Computed values

When the reaction W-O + HCl → W-Cl + H-O of one molecule with one W-O bond in amorphous WO₃ network (at one 1.7 Å bond picked for a low transition state, with the attacked W bonded to 5 O, and the leaving O to 1 W) is calculated with PBE0-D3(BJ) on r2SCAN+rVV10 geometries (remark: a learned potential made the glass; its cells are open ones, with large voids), the calculated supercell bandgap at the Γ point prior to insertion of the molecule is 4.42 eV and the calculated Γ-point band gap of the supercell in the pre-reaction complex is 4.41 eV.
We ran PBE0-D3(BJ) on r2SCAN+rVV10 geometries on the reaction Zn-O + HCl → Zn-Cl + H-O of one molecule with one Zn-O bond in amorphous ZnSnO₃ network (single 2.01 Å bond chosen for low E_TS, 4 O around the attacked Zn, 2 Sn and 1 Zn around the leaving O, whose other bonds make 98° and 132° with this one) (remark: a learned potential made the glass) and found that its calculated supercell bandgap at the Γ point prior to insertion of the molecule is 3.13 eV.
We ran PBE0-D3(BJ) on r2SCAN+rVV10 geometries on the reaction Zn-O + H2 → Zn-H + H-O of one molecule with one Zn-O bond in amorphous Zn₂SiO₄ network (for one 1.87 Å bond chosen as representative, with 4 O around the Zn under attack and 1 Si plus 2 Zn around the leaving O, at 111° and 127° to the bond) (remark: a learned potential made the glass) and found that its calculated supercell bandgap at the Γ point prior to insertion of the molecule is 4.85 eV and its calculated Γ-point band gap of the supercell in the pre-reaction complex is 4.92 eV.
When the reaction Si-O + H2S → Si-SH + H-O of one molecule with one Si-O bond in amorphous SiOCN with 11% H (modelled as Si40O40N18C10H14) (at one 1.66 Å bond picked as typical, with the attacked Si bonded to 2 O, 1 N and 1 C, and the leaving O to 2 Si at an angle of 120° to the bond) is calculated with PBE0-D3(BJ) on r2SCAN+rVV10 geometries (remark: the glass is a bond-switching model; the attacked bond doesn't fully break), the calculated electronic gap of the cell at k = 0 in the transition state (TS) is 5.81 eV and the calculated Γ-point band gap of the product supercell is 5.78 eV.